Simulation summary

## V3Cu (Cmmm), (010) surface plane, 3.9 Å thin film
r2SCAN+D3(BJ) results
surface energy σ: 2.86 J/m²

## Ni3Ge2 (R-3m), (0001) surface plane, 12.2 Å thin film
DFT-LDA results
remark: doubtful: it includes the strain energy of another functional's geometry
surface energy σ: 1.75 J/m²

## Sc6Ir5Pt (Cmmm), (010) surface, 13.3 Å film
PET-OMAD-S (machine-learned potential) results
surface energy σ: 1.89 J/m²

## Hf5TaFe4 (P4/mmm), (110) surface, 8.8 Å film
GGA-PBEsol results
surface energy σ: 2.32 J/m²

## In2PAs (Pmn2_1), (100) surface plane, 8.5 Å thin film
r2SCAN+SOC results
remark: doubtful: it includes the strain energy of another functional's geometry
surface energy σ: 0.65 J/m²

## Zr4CoAg (P4/mmm), (110) surface plane, 4.5 Å thin film
GGA-PBEsol results
surface energy σ: 1.71 J/m²

## thortveitite-type calcium pyroarsenate, (110) surface plane, 16.6 Å thin film
HSE results
remark: doubtful: the cells may differ in a second way, such as a distortion that only some of them made, so their differences needn't come from the stated change
surface energy σ: 0.51 J/m²

## Li2TaO3 (C2/m), (010) surface, 13.2 Å film
DFT-LDA results
surface energy σ: 2.23 J/m²